reaction Mo((CH<sub>3</sub>)<sub>3</sub>CN)2Cl<sub>2</sub>* → Mo((CH<sub>3</sub>)<sub>3</sub>CN)Cl<sub>2</sub>* + (CH<sub>3</sub>)<sub>3</sub>CN* on Mo(110) precovered with 11.4 O per nm², surface cell area 1.75 nm²
functional: RPBE//rev-vdW-DF2
remark: the layer has a lower arrangement that the search missed; the layer rearranges into a higher form than its reference, and a lower one may exist
transition-state energy relative to the gas-phase reactant: 2.93 eV

reaction Ir(C2H4)2(acac)* → Ir(C2H4)(acac)* + C2H4* on Ir(111) precovered with 2.5 acac per nm², 1.61 nm² cell, acac: acetylacetonate
functional: RPBE//rev-vdW-DF2
remark: the barrier may be far too high, as the path may not begin at the reactant's lowest pose
transition-state energy relative to the gas-phase reactant: 5.04 eV

reaction Al(EtCp)(CH3)2* → Al(EtCp)(CH3)* + CH3* on Al/Ru-terminated RuAl(110)
functional: rev-vdW-DF2
remark: this method missed its lab check; the top lies below the separated reactants or products
transition-state energy relative to the gas-phase reactant: -3.16 eV

the reaction AlI3* → AlI2* + I* on Al/Ir-terminated IrAl(110) precovered with 7.8 Cl per nm², 1.02 nm² cell
functional: optB88-vdW//rev-vdW-DF2
remark: the same calculation in rev-vdW-DF2 missed its lab check on clean surfaces' barriers; the barrier may be too high, as the path starts above the reactants' lowest state; any barrier to entering the layer is left out; the saddle is mainly another motion than the bond's breaking
transition-state energy relative to the gas-phase reactant: -0.23 eV

surface reaction SiH<sub>2</sub>Cl<sub>2</sub>(ad) → SiH<sub>2</sub>Cl(ad) + Cl(ad) on the Si termination of C54-TiSi<sub>2</sub>(111) in the presence of 5.9 preadsorbed I atoms per nm², surface cell area 1.36 nm²
functional: r2SCAN+rVV10//rev-vdW-DF2
remark: the same calculation in rev-vdW-DF2 missed its lab check on clean surfaces' barriers; the layer has a lower arrangement that the search missed; the surface itself rearranges; counts from the reactant's rearranged layer; the saddle is mainly another motion than the bond's breaking
transition-state energy relative to the gas-phase reactant: 0.94 eV

reaction Rh(EtCp)(chd)* → Rh(cyclo[C(CHCH3)CHCHCHCH])(chd)* + H* on Rh(111) precovered with 5.7 NH per nm², 1.57 nm² cell, chd: 1,3-cyclohexadiene
functional: RPBE//rev-vdW-DF2
remark: the barrier may be too high, as the path starts above the reactants' lowest state; any barrier to entering the layer is left out
transition-state energy relative to the gas-phase reactant: 2.61 eV

surface reaction Ru(CO)<sub>5</sub>(ads) → Ru(CO)<sub>4</sub>(ads) + CO(ads) on Ru(0001) at an initial CO coverage of 3.8 nm⁻², surface cell area 1.59 nm²
functional: optB88-vdW//rev-vdW-DF2
remark: the same calculation in rev-vdW-DF2 missed its lab check on clean surfaces' barriers; the saddle is mainly another motion than the bond's breaking; the top lies below the separated reactants or products
transition-state energy relative to the gas-phase reactant: -4.05 eV
transition-state energy relative to that on the clean surface, both referenced to the gas phase: 0.26 eV

reaction ScCp2Cl* → ScCpCl* + (Cp)* on Al/Sc-terminated Al3Sc(111) precovered with 5.4 C2H5 per nm², surface cell area 2.03 nm²
functional: RPBE//rev-vdW-DF2
remark: the layer rearranges into a higher form than its reference, and a lower one may exist; DFT didn't follow the whole path
transition-state energy relative to the gas-phase reactant: 4.18 eV

reaction Co(iPr-amd)2* → Co(CH3CH(CH3)NC(CH2)NCH(CH3)CH3)(iPr-amd)* + H* on Si-terminated CoSi2(111) precovered with 6.1 H per nm², 1.49 nm² cell, iPr-amd: N,N'-diisopropylacetamidinate
functional: r2SCAN+rVV10//rev-vdW-DF2
remark: the same calculation in rev-vdW-DF2 missed its lab check on clean surfaces' barriers; any barrier to entering the layer is left out; may be bound too weakly, as this method favours another spin
transition-state energy relative to the gas-phase reactant: -1.08 eV

SiH<sub>3</sub>N(CH<sub>3</sub>)<sub>2</sub>(ads) → N(CH<sub>3</sub>)<sub>2</sub>(ads) + SiH<sub>3</sub>(ads) on TaSi<sub>2</sub>(10-12) (Si termination, F precoverage 15.7 nm⁻²), surface cell area 1.53 nm²
functional: RPBE//rev-vdW-DF2
remark: the layer has a lower arrangement that the search missed; the barrier may be too high, as the path starts above the reactants' lowest state; the surface itself rearranges; counts from the reactant's rearranged layer; the top may be too high, as its layer is in a higher form than the reactant's; the search may have missed a lower arrangement of the layer; may include a further rebuilding of the surface; only an estimate, as no saddle converged
transition-state energy relative to the gas-phase reactant: 2.70 eV

reaction TiCpCl3* → TiCpCl2* + Cl* on Al-terminated Al3Ti(110) precovered with 17.1 H per nm², surface cell area 1.4 nm²
functional: r2SCAN+rVV10//rev-vdW-DF2
remark: the same calculation in rev-vdW-DF2 missed its lab check on clean surfaces' barriers; the layer rearranges into a higher form than its reference, and a lower one may exist; the search may have missed a lower arrangement of the layer; any barrier to entering the layer is left out
transition-state energy relative to the gas-phase reactant: -1.27 eV

SiH<sub>2</sub>I<sub>2</sub>* scission to SiHI<sub>2</sub>* + H* on Si-terminated IrSi (011) (axis convention b < a < c) precovered by 19.1 Ir nm⁻², surface cell area 1.57 nm²
functional: rev-vdW-DF2
remark: this method missed its lab check on clean surfaces' barriers; the saddle has no imaginary mode on a rigid slab; the surface itself rearranges
transition-state energy relative to the gas-phase reactant: -1.37 eV

the reaction SiH2Cl2* → SiHCl2* + H* on Ni/Si-terminated NiSi(111) precovered with 8.6 CO per nm², 1.16 nm² cell
functional: rev-vdW-DF2
remark: this method missed its lab check on clean surfaces' barriers; the barrier may be too high, as the path starts above the reactants' lowest state
transition-state energy relative to the gas-phase reactant: 1.01 eV
transition-state energy relative to that on the clean surface, both referenced to the gas phase: 1.22 eV